First-principles data

Q: What does DFT-r2SCAN give for TiCo2PdSi5 (P3m1)?
A: The density of states within about 0.2 eV of the Fermi level is 0.417 states/eV per atom.

Q: What does SCAN give for AlCuGaNi (F-43m)?
A: The density of states within about 0.2 eV of the Fermi level is 0.217 states/eV per atom and the mean Fermi velocity is 10.98 10⁵ m/s.

Q: What does DFT-PBEsol give for TiCrIr6 (P-6m2)?
A: The density of states within about 0.2 eV of the Fermi level is 0.516 states/eV per atom, the shear modulus (Hill average) is 199.6 GPa, the Young's modulus (Hill average) is 501.8 GPa, the elastic constant C11 is 633.2 GPa, the elastic constant C12 is 198.0 GPa and the elastic constant C13 is 192.4 GPa.

Task: estimate the DFT-PBEsol result for Ag2Se3 (Immm).
Answer: density of states within about 0.2 eV of the Fermi level 0.364 states/eV per atom

Q: What does DFT-PBEsol give for Ca4Au3Sb (I4/mmm)?
A: The density of states within about 0.2 eV of the Fermi level is 0.452 states/eV per atom, the shear modulus (Hill average) is 27.55 GPa, the Young's modulus (Hill average) is 70.72 GPa, the elastic constant C11 is 89.36 GPa, the elastic constant C12 is 38.46 GPa and the elastic constant C13 is 36.94 GPa.

Task: estimate the MS1 result for dicalcium cuprate (Ca2CuO3) (Immm).
Answer: density of states within about 0.2 eV of the Fermi level 0.114 states/eV per atom

Task: estimate the LAK result for SrAu2 (P6/mmm).
Answer: density of states within about 0.2 eV of the Fermi level 0.271 states/eV per atom and mean Fermi velocity 9.050 10⁵ m/s

Task: estimate the DFT-PBEsol result for Hf3Pt (Cmcm).
Answer: density of states within about 0.2 eV of the Fermi level 1.126 states/eV per atom

Task: estimate the r2SCAN+rVV10 result for tantalum disulfide (TaS2) (Fmm2).
Answer: density of states within about 0.2 eV of the Fermi level 0.743 states/eV per atom and mean Fermi velocity 2.717 10⁵ m/s

Q: What does WC give for P2PbPd7 (I4/mmm) (+1.2% (001) biaxial strain) (remark: doubtful)?
A: The density of states within about 0.2 eV of the Fermi level is 0.459 states/eV per atom.

Q: What does OFR2 give for NiAs-type TiTe (P63/mmc)?
A: The density of states within about 0.2 eV of the Fermi level is 0.704 states/eV per atom and the mean Fermi velocity is 2.093 10⁵ m/s.

Task: estimate the DFT-PBEsol result for scandium monotelluride (ScTe) (P63/mmc) (under biaxial strain of +1.5% in the (10-10) plane, other dimensions fixed).
Answer: density of states within about 0.2 eV of the Fermi level 0.573 states/eV per atom, energy relative to the unstrained cell 4.814 meV/atom and mean in-plane stress, positive in tension 2.299 GPa